Computed values

CdZnS2 (space group Pna21), (110) surface, 10.3 Å film by r2SCAN meta-GGA => ionization potential 6.08 eV